First-principles data

Ga2AlP2Sb in Cm by DFT-PBEsol (remark: doubtful) -> mean electronic relative permittivity 12.01, long-wavelength refractive index (mean over directions) 3.465
La8Ir3Te4Se in R-3m, neutral V(Ir), 32-atom supercell, referenced to the pure elements by PET-OMAD-S (machine-learned potential) -> formation energy 1.35 eV
Sc8As3Se4 in C2/m, S(Se) (site 1 of 3), doped with 25% sulfur by DFT-r2SCAN -> lattice constant a 10.75 Å, lattice constant b 10.76 Å, lattice constant c 7.586 Å, mean distance from the doped site to its 6 nearest neighbours 2.680 Å, change in volume per atom -1.918 %
MgScPdNi in F-43m, neutral Pd(Sc), 32-atom supercell, referenced to the pure elements by GAM -> formation energy 0.57 eV
L12 TiIr3, Cd(Ir), site fraction 1/24 by optB88-vdW -> density of states within about 0.4 eV of the Fermi level 0.705 states/eV per atom
Hf3NbCN2 in Imm2 by DFT-HSE06 -> density of states within about 0.4 eV of the Fermi level 0.345 states/eV per atom
Ag2GaS3(0 1 0) surface in Cc, film thickness 17.9 Å by DFT (LDA) -> density of states within about 0.2 eV of the Fermi level 0.630 states/eV per atom
Ti2TaNi2Al5 in P4/mbm, neutral Ta-on-Ni antisite, 40-atom cell, from the pure elements by MACE-MPA-0 (machine-learned potential) -> formation energy 2.47 eV
NpOI in P4/nmm, Te(I), site fraction 1/8 by rVV10 -> substitution energy 0.44 eV
LaYNi2O5 in Pm by r²SCAN+rVV10 -> formation energy -2.61 eV/atom
Y2Ge5(1 0 0) surface in Pmmn, film thickness 5.8 Å by r²SCAN+rVV10 (remark: doubtful) -> density of states within about 0.2 eV of the Fermi level 0.611 states/eV per atom
Hf2PbC in P6_3/mmc by DFT-PBEsol -> density of states within about 0.2 eV of the Fermi level 0.377 states/eV per atom